Computed values

| Crystal | Symmetry | Case | Theory | Remark | Result |
|---|---|---|---|---|---|
| MnFePd2 | Pmmm | on the lattice of MnFeNi2 | GGA-PBE | - | average band velocity magnitude at EF 3.040 10⁵ m/s; spin polarization near the Fermi level -18.57 %; largest local magnetic moment (spin contribution) 3.255 μ_B |
| LaPb3 | Pm-3m | - | DFT-LDA | doubtful | average band velocity magnitude at EF 5.332 10⁵ m/s |
| AuIn | P4/mmm, tetragonal | +3% axial strain along [001] at fixed cross-section | GGA-PBE | doubtful | average band velocity magnitude at EF 11.04 10⁵ m/s |
| Ag₂CuSn | I-4m2, tetragonal | - | rVV10 | doubtful | average band velocity magnitude at EF 9.157 10⁵ m/s |
| ScBN2 | P-6m2 | - | PW91 | - | average band velocity magnitude at EF 2.049 10⁵ m/s |
| ordered Hf₀.₅Zr₀.₅N | P-6m2, hexagonal | -2.25% axial strain along [1-100] at fixed cross-section | GGA-PBEsol | doubtful | average band velocity magnitude at EF 4.922 10⁵ m/s |
| Ni3Al | Fm-3m | - | GGA-PBE | - | average band velocity magnitude at EF 2.983 10⁵ m/s |
| MgEu | Pm-3m, cubic | -3% axial strain along [001] at fixed cross-section | GGA-PBE | - | average band velocity magnitude at EF 2.267 10⁵ m/s; largest local magnetic moment (spin contribution) 6.604 μ_B; elastic strain energy 3.976 meV atom⁻¹; uniaxial tensile stress (negative in compression) -1.055 GPa |